Calculated properties

1. monoclinic Al5ScN6 (C2/m, monoclinic), (0 1 0)-oriented surface, 13.2 Å film: DFT (r2SCAN) γ_surf 3.71 J/m²
2. HfSnMoS6, sheet: DFT (PBEsol) maximum zone-centre phonon frequency ω_max of the modelled cell 336.5 cm-1